First-principles data

Formula; Space group; Method; Average distance from the Pt site to its first coordination shell [angstrom]
BaPt2BiSb (barium platinum bismuth antimonide); No. 11; r²SCAN; 2.828
Ti-W-Pt-Cu compound TiWPtCu; No. 6; r²SCAN; 2.791